Simulation summary

V5Mn3 (P4/mmm)
functional: r2SCAN
absorption cross section per unit volume of a small sphere in water from 400 to 700 nm: 9.2 μm²/μm³
absorption cross section per unit volume of a small sphere in water from 700 to 1350 nm: 4.1 μm²/μm³

K₃Mo₂O₆F₃ (P6₃/mmc)
functional: r2SCAN
abs(C_Q) for O: 1.21 MHz
highest zero-field quadrupole resonance frequency of the O nuclei: 0.350 MHz
V_zz(F): -6.24 ×10²¹ V/m²
EFG asymmetry parameter η at the F site: 0.46

NbV₆Ru₅ (Cmmm)
functional: r2SCAN
bandwidth of spin-wave excitations: 267 meV

C₇H₇BrO (P2₁)
functional: r2SCAN+rVV10
average QTAIM atomic volume of C: 10.6 Å^3
average QTAIM atomic volume of H: 5.9 Å^3
average QTAIM atomic volume of O: 16.6 Å^3
average QTAIM atomic volume of Br: 33.8 Å^3

Ba4AcIr3O12 (C2/m)
functional: HSE06
calculated direct band gap: 1.40 eV

K₃NdP₂S₈ (P2₁/c)
functional: r2SCAN+rVV10
effective hole mass 2° away from the [101] direction: 0.55 m₀
[101̄] hole mass: 3.8 m₀
m_h* along b: 24 m₀

Cu₂Mn₃Sn(PO₄)₆ (P1)
functional: r2SCAN+U
P–O nearest-neighbor distance: 1.48 Å
Mn–O nearest-neighbor distance: 1.84 Å
Cu–O nearest-neighbor distance: 1.96 Å
Sn–O nearest-neighbor distance: 1.97 Å

SrHg₄F₁₂ (Im3̄)
functional: r2SCAN
site-resolved magnetic moment (Hg): 0.05 μB
site-resolved magnetic moment (F): 0.03 μB

KAg₅Cl₆ (C2/m)
functional: r2SCAN
electron m* (∥ b): 0.35 m₀
electron effective mass perpendicular to that direction: 0.33 m₀

LaCm₃O₄Br₄ (Amm2)
functional: r2SCAN+rVV10
effective mass of electrons along the crystallographic a axis: 1.1 m₀
electron m* (∥ b): 1.7 m₀
electron effective mass along the c axis: 4.3 m₀

BaAu₃Ga (I4mm)
functional: r2SCAN
average QTAIM atomic volume of Ba: 25.3 Å^3
average QTAIM atomic volume of Au: 25.8 Å^3
average QTAIM atomic volume of Ga: 15.2 Å^3

Y5Cu3 (P-1)
functional: r2SCAN
Y 4d electron count per atom (filled states): 2.1
occupied Y 4d band centre relative to E_F: -1.40 eV
Cu 3d electron count per atom (filled states): 9.7
occupied Cu 3d band centre relative to E_F: -3.37 eV

AuI₅ (C2/c)
functional: r2SCAN+rVV10
average partial charge on gold by Bader partitioning: 0.12 e
average partial charge on iodine by Bader partitioning: -0.02 e

Hf₆ON (R3̄)
functional: r2SCAN
absorptive part of the interband relative permittivity at 3 eV: 15
absorptive part of the interband relative permittivity at 5 eV: 6.4

CmPO₄ (P2₁/c)
functional: r2SCAN shifted to the HSE06 gap
threshold energy for direct absorption of 1 per micrometer: 7.03 eV
calculated absorption onset energy minus bandgap: 0.05 eV
threshold energy for direct absorption of 10 per micrometer: 7.24 eV
direct optical absorption coefficient α at λ = 589 nm: 0.00 per μm
ideal solar cell efficiency for a 0.5 μm thick absorber with direct absorption only: 0.0 %

Ba5TiN4F2 (Amm2)
functional: r2SCAN
ΔE(VB1–VB2): 0.00 eV